DFT results

Task: estimate the r2SCAN+rVV10 result for Rh(111) slab, initially bare, with Cl surface coverage of 12.1 atoms per square nanometre (0.75 nm² surface cell) (remark: a rebuilt layer, which a real surface needn't reach; r2SCAN+rVV10's magnetism here may be an artefact; this method missed its lab check on level shifts).
Answer: surface work function 7.11 eV and work function change relative to the unmodified surface 1.87 eV